Computed values

NpS<sub>2</sub> (001) (P4/nmm), 7.5 Å film; PBEsol; E<sub>vac</sub> − E<sub>F</sub> 4.43 eV